DFT results

| Formula | Symmetry | Case | Theory | Remark | Magnetic moment per atom [μB per atom] |
|---|---|---|---|---|---|
| Au2VZr5 | P-4m2, tetragonal | - | GGA-PBEsol | not the ground state | 0.08 |
| RuIrPbO6 | P312 | at 8 GPa | GGA-PBEsol | - | 0.10 |
| Co2RhNi3Cd6 | Immm | - | GGA-PBEsol | - | 0.02 |
| Co3Nb2O8 | P-1 | - | r2SCAN meta-GGA | doubtful: two programs disagree under PBEsol | 0.69 |